{"formula": "amorphous SiO2 with 4.1 OH/nm²", "case": "reaction O-[C3H9Si]* + Mo(NtBu)2(NMe2)2 → O-Mo(NtBu)2(NMe2)* + [C3H9Si]NMe2 (Mo(NtBu)2(NMe2)2 = bis(tert-butylimido)bis(dimethylamido)molybdenum) at a full inhibitor layer of (dimethylamino)trimethylsilane (bound by SiMe3(NMe2) + H* → SiC3H9* + C2H7N; 2.8 per nm²), 1.45 nm² surface unit cell", "xc": "rev-vdW-DF2//r²SCAN+rVV10", "remark": "not checked against measurements; from a constrained structure, not a true saddle; one patch of a glass that a learned potential made; the slab has a lower form", "transition-state energy relative to the separated reactants [eV]": 1.96, "ΔE‡ (from the adsorbed state) [eV]": 2.50}
{"formula": "bare Cu(111) slab", "case": "reaction [C8H17S]* + Hf(NMe2)4 → NMe2* + [C8H17S]Hf(NMe2)3 (Hf(NMe2)4 = tetrakis(dimethylamido)hafnium) at a full inhibitor layer of 1-octanethiol (bound by OctSH → C8H17S* + ½ H2; 6.1 per nm²), 1.48 nm² surface unit cell", "xc": "optB88-vdW//r²SCAN+rVV10", "remark": "not checked against measurements; a surface atom is drawn up, over an unknown barrier; an inhibitor lifts off the surface, over an unknown barrier; from a constrained structure, not a true saddle", "transition-state energy relative to the separated reactants [eV]": 3.09, "ΔE‡ (from the adsorbed state) [eV]": 3.81}
{"formula": "bare Mo(110) slab", "case": "reaction Hf(NMe2)4 → Hf(NMe2)3* + NMe2* (Hf(NMe2)4 = tetrakis(dimethylamido)hafnium) at a full inhibitor layer of butylphosphonic acid (bound by BuPO3H2 → PC4H10O3* + ½ H2; 5.9 per nm²), less one molecule per cell,, 1.54 nm² surface unit cell", "xc": "rev-vdW-DF2//r²SCAN+rVV10", "remark": "not checked against measurements; a structure isn't fully relaxed; a surface atom is drawn up, over an unknown barrier; from a constrained structure, not a true saddle; the inhibitors move aside, over an unknown barrier; the reference layer relaxed to a lower form", "transition-state energy relative to the separated reactants [eV]": 9.18, "ΔE‡ (from the adsorbed state) [eV]": 9.68, "ΔETS = ETS(with inhibitor) − ETS(without inhibitor), best site on each surface [eV]": 11.93}
{"formula": "Mo native oxide, modeled as a-MoO3 with 4.1 OH/nm²", "case": "reaction Ru(dmbd)(CO)3 → C9H9O3Ru* + H* (by C-H scission; Ru(dmbd)(CO)3 = tricarbonyl(2,3-dimethylbutadiene)ruthenium), 1.46 nm² surface unit cell", "xc": "optB88-vdW//r²SCAN+rVV10", "remark": "r2SCAN+rVV10 missed its lab check on barriers; from a constrained structure, not a true saddle; one patch of a glass that a learned potential made", "transition-state energy relative to the separated reactants [eV]": 0.24}
{"formula": "amorphous Al2O3 with 7.2 OH/nm²", "case": "reaction Mo(CO)6 → Mo(CO)5* + CO at a full inhibitor layer of ethanol (bound by EtOH + OH* → C2H5O* + H2O; 5.4 per nm²), 1.11 nm² surface unit cell", "xc": "r²SCAN+rVV10", "remark": "not checked against measurements; a higher saddle may lie on the way; a surface atom is drawn up, over an unknown barrier; an unconfirmed saddle; one patch of a glass that a learned potential made; the slab has a lower form", "transition-state energy relative to the separated reactants [eV]": 2.28, "ΔE‡ (from the adsorbed state) [eV]": 2.86}
{"formula": "bare Ru(0001) slab", "case": "reaction HfCl4 → HfCl3* + Cl* at a full inhibitor layer of 1,3-dimethylimidazol-2-ylidene (bound by IMe → C5H7N2* + ½ H2; 3.8 per nm²), 1.57 nm² surface unit cell", "xc": "rev-vdW-DF2//r²SCAN+rVV10", "remark": "not checked against measurements; an unconfirmed saddle", "transition-state energy relative to the separated reactants [eV]": 1.52, "ΔE‡ (from the adsorbed state) [eV]": 1.99, "ΔETS = ETS(with inhibitor) − ETS(without inhibitor), best site on each surface [eV]": 3.85}
{"formula": "porous organosilica glass (SiCOH) with Me/Si = 2/3 (simulation cell: Si27C18O45H54)", "case": "reaction Si-O + HBr → Si-Br + H-O of one molecule with one Si-O bond, minimum over the sampled bonds of this type", "xc": "PBE0-D3(BJ) on r²SCAN+rVV10 geometries", "remark": "barely checked against measurements; the glass is a bond-switching model; probably about 0.2 eV too low, to judge by coupled cluster on molecules", "transition-state energy relative to the gas-phase molecule and pristine glass [eV]": 0.77}
{"formula": "clean TiN(100)", "case": "reaction Ru(dmbd)(CO)3 → Ru(CO)3* + dmbd* (Ru(dmbd)(CO)3 = tricarbonyl(2,3-dimethylbutadiene)ruthenium) at a full inhibitor layer of pyridine (bound by pyridine → C5H4N* + ½ H2; 4.5 per nm²), 1.78 nm² surface unit cell", "xc": "rev-vdW-DF2//r²SCAN+rVV10", "remark": "not checked against measurements; from a constrained structure, not a true saddle", "transition-state energy relative to the separated reactants [eV]": 5.85, "ΔETS = ETS(with inhibitor) − ETS(without inhibitor), best site on each surface [eV]": 6.35}
{"formula": "wurtzite CoO(0001) with 5.7 bridging OH per nm² (a model of cobalt's native oxide)", "case": "reaction [C4H9S]* + MoCl5 → Cl* + [C4H9S]MoCl4 at a full inhibitor layer of butanethiol (bound by BuSH + OH* → C4H9S* + H2O; 5.7 per nm²), 1.40 nm² cell", "xc": "rev-vdW-DF2//r²SCAN+rVV10", "remark": "not checked against measurements; a higher saddle may lie on the way; from a constrained structure, not a true saddle; its electronic state is in doubt; this method nearly closes the oxide's gap", "transition-state energy relative to the separated reactants [eV]": 1.54, "ΔE‡ (from the adsorbed state) [eV]": 2.26}
{"formula": "amorphous HfO2 with 6.7 OH/nm²", "case": "reaction O-H* + HfCp(NMe2)3 → O-Hf(C5H5)(NMe2)2* + HNMe2 (HfCp(NMe2)3 = (cyclopentadienyl)tris(dimethylamido)hafnium) at a full inhibitor layer of trichloro(propyl)silane (bound by Si(nPr)Cl3 + H* → SiC3H7Cl2* + HCl; 2.5 per nm²), 1.19 nm² surface unit cell", "xc": "r²SCAN+rVV10", "remark": "not checked against measurements; a higher saddle may lie on the way; a spectator ligand has slipped on or left its metal; an unconfirmed saddle; one patch of a glass that a learned potential made", "transition-state energy relative to the separated reactants [eV]": 1.96, "ΔE‡ (from the adsorbed state) [eV]": 2.74, "ΔETS = ETS(with inhibitor) − ETS(without inhibitor), best site on each surface [eV]": 3.69}
{"formula": "Si(100)-(2×1):H with one H per dimer atom", "case": "reaction Si-H* + Hf(MeCp)2Me2 → Si-Hf(MeCp)2Me* + CH4 (Hf(MeCp)2Me2 = dimethylbis(methylcyclopentadienyl)hafnium), 1.18 nm² surface unit cell", "xc": "rev-vdW-DF2//r²SCAN+rVV10", "remark": "r2SCAN+rVV10 missed its lab check on barriers", "transition-state energy relative to the separated reactants [eV]": 0.38}
{"formula": "OH- and NH-terminated β-Si3N4(0001) (6.0 OH/nm², 6.0 NH/nm²)", "case": "reaction O-[C3H9Si]* + HfCl4 → O-HfCl3* + [C3H9Si]Cl at a full inhibitor layer of (dimethylamino)trimethylsilane (bound by SiMe3(NMe2) + H* → SiC3H9* + C2H7N; 2.0 per nm²), 1.50 nm² surface unit cell", "xc": "rev-vdW-DF2//r²SCAN+rVV10", "remark": "not checked against measurements; the slab has a lower form", "transition-state energy relative to the separated reactants [eV]": 1.74, "ΔE‡ (from the adsorbed state) [eV]": 1.99, "reaction energy to the adsorbed products, relative to the separated reactants [eV]": 0.64, "E(separated products) − E(separated reactants) [eV]": 0.80}
{"formula": "a-Ta2O5", "case": "reaction Ta-O + NH3 → Ta-NH2 + H-O of one molecule with one Ta-O bond, a single typical 2.02 Å bond between the attacked Ta (bound to 6 O) and the leaving O (bound to 2 Ta, bond angle 167°)", "xc": "rev-vdW-DF2 on r²SCAN+rVV10 geometries", "remark": "barely checked against measurements; a learned potential made the glass; other bonds change too; probably about 0.2 eV too low, to judge by coupled cluster on molecules; the search is unsure in glasses with a metal; the attacked bond doesn't fully break; a higher saddle may lie on the way", "transition-state energy relative to the gas-phase molecule and pristine glass [eV]": 1.84}
{"formula": "a-Y2Si2O7", "case": "reaction Y-O + H2O → Y-OH + H-O of one molecule with one Y-O bond, one representative scissile bond (2.31 Å), attacked Y centre bound to 7 O, leaving-group O bound to 1 Si and 2 Y at 87° and 127° to the scissile bond", "xc": "r²SCAN on r²SCAN+rVV10 geometries", "remark": "barely checked against measurements; a learned potential made the glass; other bonds change too; probably about 0.2 eV too low, to judge by coupled cluster on molecules; the search is unsure in glasses with a metal; the highest of 2 saddles; the H passes by way of another atom; the attacked bond doesn't fully break", "transition-state energy relative to the gas-phase molecule and pristine glass [eV]": 0.79}
{"formula": "organosilicate glass (SiCOH) with CH3/Si = 1/3 (Si30C10O55H30 model)", "case": "reaction Si-O + HCl → Si-Cl + H-O of one molecule with one Si-O bond, at one 1.63 Å bond selected for a low product energy, attacked Si coordinated by 3 O and 1 C, leaving O by 2 Si, Si–O–Si angle 151°", "xc": "r²SCAN on r²SCAN+rVV10 geometries", "remark": "barely checked against measurements; the glass is a bond-switching model; probably about 0.2 eV too low, to judge by coupled cluster on molecules", "transition-state energy relative to the gas-phase molecule and pristine glass [eV]": 1.31, "energy barrier relative to the most stable pre-reaction complex at the bond [eV]": 1.17}
{"formula": "bare W(110) slab", "case": "reaction MoF6 → MoF5* + F* at a full inhibitor layer of bis(dimethylamino)dimethylsilane (bound by SiMe2(NMe2)2 → SiC4H12N* + C2H6N*; 1.3 per nm²), less one molecule per cell,, 1.48 nm² surface unit cell", "xc": "optB88-vdW//r²SCAN+rVV10", "remark": "not checked against measurements; from a constrained structure, not a true saddle", "transition-state energy relative to the separated reactants [eV]": -3.79, "ΔETS = ETS(with inhibitor) − ETS(without inhibitor), best site on each surface [eV]": -1.09}